4H-SiC, vanadium on the Si site paired with interstitial C, 4H phase, q = +3, Si lattice site with 4 Si–C distances of 1.88–1.89 Å
functional: r²SCAN
remark: such values missed their lab check; the frozen core may make Si's shifts 10 to 20% too large
Si 2p initial-state CLS (binding-energy scale, perfect-crystal reference) of one atom at a distance of 2.9 Å from the defect centre: 2.07 eV
Si 2p core-electron binding energy shift ΔCEBE referenced to defect-free bulk (initial-state model, mean of 2 atoms at a distance of 3.0 Å from the defect centre): 1.35 eV
Si 2p core-electron binding energy shift ΔCEBE referenced to defect-free bulk (initial-state model, mean of 2 atoms at a distance of 3.2 Å from the defect centre): 1.46 eV
Si 2p core-electron binding energy shift ΔCEBE referenced to defect-free bulk (initial-state model, mean of 2 atoms at a distance of 3.3 Å from the defect centre): 1.15 eV